Sr3Nb3Mo4S14F3 in P-6 (compare: elements) was studied in RPBE, where its GGA-RPBE energy gap equals 1.07 eV.

Within RPBE, SrMg3Cd2 in P6/mmm (compare: mixture) is found to have a GGA-RPBE energy gap of 0.00 eV.